Calculated properties

| Crystal | Case | Theory | Remark | Interfacial O–Pd contact density (O in the film, Pd in the electrode) [per nm²] | Minimum distance between O in the film and Pd in the electrode [angstrom] | Mean interfacial bond length between film O and electrode Pd [angstrom] | Interfacial Zr–Pd contact density (Zr in the film, Pd in the electrode) [per nm²] | Minimum distance between Zr in the film and Pd in the electrode [angstrom] | Mean interfacial bond length between film Zr and electrode Pd [angstrom] |
|---|---|---|---|---|---|---|---|---|---|
| a shorted capacitor of polar (Pca21) Hf0.5Zr0.5O2 (001) between Pd(110) electrodes | 8 cation planes thick, ordered alloy, fcc Pd strained to fit the film, abrupt single-domain model, polarization counted from cubic fluorite, at the interface that the polarization points away from | r2SCAN+rVV10 | not checked against measurements; an electrode reconstructed | 10.1 | 1.98 | 2.07 | 7.6 | 2.91 | 3.30 |